AlInN₂ (112̄0) (P3m1, No. 156), 9.9 Å film; PBE+D3(BJ); electron affinity: 4.23 eV
TiSiGe (100) (Fdd2, No. 43), 4.9 Å film; DFT-LDA; density of states within about 0.2 eV of the Fermi level: 0.510 states/eV per atom
GaAl2Bi3 (Imm2), (010) surface, 20.2 Å film; revPBE; ionization energy: 3.93 eV
ZnO (101̄0), 8.4 Å film; r²SCAN; mean distance to the nearest neighbour: 1.905 Å; distance between the film's outermost nuclei: 6.549 Å; shortest distance between two atoms: 1.851 Å
TiGeO4 (Cmmm); SevenNet-0 (machine-learned potential); formation energy: -2.36 eV per atom
AlGa₅As₆ (R3, No. 146), neutral arsenic-on-aluminum antisite, 48-atom cell; PBE+D3(BJ) (remark: doubtful); net spin moment of the cell: 0.001 μB
TaNbC2 (C2/m); PET-MAD-S 1.6 (machine-learned potential) (remark: without LO-TO splitting); highest zone-center phonon: 616 cm⁻¹
HfSTe (P3m1, No. 156); GGA-PBEsol; density of states within about 0.4 eV of the Fermi level: 0.232 states/eV per atom